SiO2 on 4H-SiC(11-20), C atom (bonded to 1 C at 1.51 Å and 3 Si at 1.95 to 1.99 Å; 1.6 Å from the defect's centre; 2.4 Å into the 4H-SiC from the interface) at a Si vacancy (charge +2; 3.8 Å into the 4H-SiC from the interface) in a stack by DFT-HSE06 (remark: one small model of the interface; atoms move off their sites) → carbon partial atomic charge (IAO scheme, ground state) -0.75 e